Ca4Pd5PtP6 (space group Immm)
functional: the bands' velocities (r2SCAN, with PBEsol's spin-orbit correction)
Drude plasma frequency calculated with r2SCAN: 2.93 eV

CaAcHg2 (space group Fm-3m)
functional: the bands' velocities (r2SCAN, with PBEsol's spin-orbit correction)
Drude plasma frequency calculated with r2SCAN: 4.66 eV

monoclinic Sr$_2$PdCu (space group P2$_1$/m)
functional: r2SCAN
Drude plasma frequency calculated with r2SCAN: 3.84 eV
electrical resistivity of a square nanowire 8 nm wide at 300 K (r2SCAN): 19.0 uOhm cm
Ziman resistivity ρ$_e$-ph at T = 77 K: 2.80 uOhm cm
electron transport lifetime τ$_{tr}$ at 300 K (Drude model, r2SCAN): 24.7 fs
r2SCAN phonon-limited TCR at 300 K: 0.344 % per K
ratio of the largest to the smallest principal resistivity calculated with r2SCAN: 2.75

monoclinic SrCdIn (space group C2/m)
functional: r2SCAN
Drude plasma frequency calculated with r2SCAN: 3.60 eV
electrical resistivity of a square nanowire 8 nm wide at 300 K (r2SCAN): 51.6 uOhm cm
phonon contribution to the resistivity at 77 K (Ziman formula, r2SCAN meta-GGA): 7.06 uOhm cm
Drude relaxation time at 300 K: 11.46 fs
r2SCAN phonon-limited TCR at 300 K: 0.342 % per K
ratio of the largest to the smallest principal resistivity calculated with r2SCAN: 1.65

tetragonal Y$_5$GeS$_4$ (space group I4/m)
functional: r2SCAN
Drude plasma frequency calculated with r2SCAN: 4.99 eV
electrical resistivity of a square nanowire 8 nm wide at 300 K (r2SCAN): 34.1 uOhm cm
phonon contribution to the resistivity at 77 K (Ziman formula, r2SCAN meta-GGA): 3.25 uOhm cm
electron transport lifetime τ$_{tr}$ at 300 K (Drude model, r2SCAN): 8.9 fs
r2SCAN phonon-limited TCR at 300 K: 0.367 % per K
ratio of the largest to the smallest principal resistivity calculated with r2SCAN: 1.08

hexagonal Lu$_5$Pb$_3$ (space group P6$_3$/mcm)
functional: the bands' velocities (r2SCAN, with PBEsol's spin-orbit correction)
Drude plasma frequency calculated with r2SCAN: 1.69 eV

monoclinic Ti$_6$C$_5$ (space group C2/m)
functional: r2SCAN
Drude plasma frequency calculated with r2SCAN: 3.46 eV
electrical resistivity of a square nanowire 8 nm wide at 300 K (r2SCAN): 28.6 uOhm cm
phonon contribution to the resistivity at 77 K (Ziman formula, r2SCAN meta-GGA): 0.55 uOhm cm
electron transport lifetime τ$_{tr}$ at 300 K (Drude model, r2SCAN): 25.2 fs
r2SCAN phonon-limited TCR at 300 K: 0.543 % per K
ratio of the largest to the smallest principal resistivity calculated with r2SCAN: 1.35

monoclinic Th$_3$Cu$_2$Ge$_4$ (space group C2/m)
functional: the bands' velocities (r2SCAN, with PBEsol's spin-orbit correction)
Drude plasma frequency calculated with r2SCAN: 1.74 eV

monoclinic Zr$_4$Zn$_2$O (space group C2/m)
functional: r2SCAN
Drude plasma frequency calculated with r2SCAN: 3.64 eV
electrical resistivity of a square nanowire 8 nm wide at 300 K (r2SCAN): 54.6 uOhm cm
phonon contribution to the resistivity at 77 K (Ziman formula, r2SCAN meta-GGA): 14.38 uOhm cm
electron transport lifetime τ$_{tr}$ at 300 K (Drude model, r2SCAN): 4.4 fs
relative temperature coefficient of the electron-phonon resistivity, d(ln ρ)/dT, at 300 K: 0.360 % per K
ratio of the largest to the smallest principal resistivity calculated with r2SCAN: 3.26

La5Pt2Al3 (space group Cmcm)
functional: r2SCAN
Drude plasma frequency calculated with r2SCAN: 2.00 eV
electrical resistivity of a square nanowire 8 nm wide at 300 K (r2SCAN): 198.4 uOhm cm
phonon contribution to the resistivity at 77 K (Ziman formula, r2SCAN meta-GGA): 44.13 uOhm cm
Drude relaxation time at 300 K: 5.75 fs
r2SCAN phonon-limited TCR at 300 K: 0.346 % per K
ratio of the largest to the smallest principal resistivity calculated with r2SCAN: 1.46

tetragonal Ir$_2$NbAl (space group P4/mmm)
functional: the bands' velocities (r2SCAN, with PBEsol's spin-orbit correction)
Drude plasma frequency calculated with r2SCAN: 6.40 eV

trigonal Zr$_8$Sn$_4$CN$_3$ (space group P-3m1)
functional: r2SCAN
Drude plasma frequency calculated with r2SCAN: 4.88 eV
electrical resistivity of a square nanowire 8 nm wide at 300 K (r2SCAN): 23.6 uOhm cm
phonon contribution to the resistivity at 77 K (Ziman formula, r2SCAN meta-GGA): 2.87 uOhm cm
electron transport lifetime τ$_{tr}$ at 300 K (Drude model, r2SCAN): 9.6 fs
relative temperature coefficient of the electron-phonon resistivity, d(ln ρ)/dT, at 300 K: 0.392 % per K
ratio of the largest to the smallest principal resistivity calculated with r2SCAN: 6.12

tetragonal Mg$_2$Pd$_7$Hg$_3$ (space group I4/mmm)
functional: r2SCAN
Drude plasma frequency calculated with r2SCAN: 4.16 eV
electrical resistivity of a square nanowire 8 nm wide at 300 K (r2SCAN): 29.8 uOhm cm
phonon contribution to the resistivity at 77 K (Ziman formula, r2SCAN meta-GGA): 2.01 uOhm cm
electron transport lifetime τ$_{tr}$ at 300 K (Drude model, r2SCAN): 26.9 fs
r2SCAN phonon-limited TCR at 300 K: 0.350 % per K
ratio of the largest to the smallest principal resistivity: 1.09

Nb8AlC4 (space group C2/m)
functional: r2SCAN
Drude plasma frequency calculated with r2SCAN: 2.77 eV
electrical resistivity of a square nanowire 8 nm wide at 300 K (r2SCAN): 66.4 uOhm cm
phonon contribution to the resistivity at 77 K (Ziman formula, r2SCAN meta-GGA): 9.66 uOhm cm
electron transport lifetime τ$_{tr}$ at 300 K (Drude model, r2SCAN): 7.8 fs
r2SCAN phonon-limited TCR at 300 K: 0.397 % per K
ratio of the largest to the smallest principal resistivity: 2.43

monoclinic Cu$_4$AuAl (space group C2/m)
functional: r2SCAN
Drude plasma frequency calculated with r2SCAN: 8.17 eV
electrical resistivity of a square nanowire 8 nm wide at 300 K (r2SCAN): 13.6 uOhm cm
phonon contribution to the resistivity at 77 K (Ziman formula, r2SCAN meta-GGA): 0.85 uOhm cm
electron transport lifetime τ$_{tr}$ at 300 K (Drude model, r2SCAN): 15.3 fs
r2SCAN phonon-limited TCR at 300 K: 0.357 % per K
ratio of the largest to the smallest principal resistivity calculated with r2SCAN: 1.08

rhombohedral Sn$_5$Te$_6$ (space group R-3m)
functional: the bands' velocities (r2SCAN, with PBEsol's spin-orbit correction)
Drude plasma frequency calculated with r2SCAN: 2.43 eV